Calculations on the (001) surface of La2AgBiS5 (space group Pnma) (ending in Ag over S, from the bulk band edges) with DFT-HSE06 yield a VBM depth below vacuum of 5.5 eV.